Calculated properties

| compound | case | theory | remark | log10(rate/s⁻¹) per free site, from the gas at 1 Torr and 150 °C | log10(rate/s⁻¹) per free site, from the gas at 1 Torr and 250 °C | log10(rate/s⁻¹) per free site, from the gas at 1 Torr and 350 °C | log10 of the rate constant (s⁻¹) from the adsorbed state at 150 °C | log10 of the rate constant (s⁻¹) from the adsorbed state at 250 °C | log10 of the rate constant (s⁻¹) from the adsorbed state at 350 °C |
|---|---|---|---|---|---|---|---|---|---|
| a-SiO$_{2}$ with free OH at 1.4 per nm² | ligand transfer O* + BF3 → O-BF2* + F*, which hands F to a top Si atom (originally bonded to 4 O), cell area 1.45 nm² | transition-state theory on rev-vdW-DF2//r²SCAN+rVV10 | not checked against measurements; one patch of a glass that a learned potential made; the site is in a strained three-membered ring; the surface is metastable, as it has a lower form | 1.2 | 1.2 | 1.2 | 8.3 | 9.0 | 9.5 |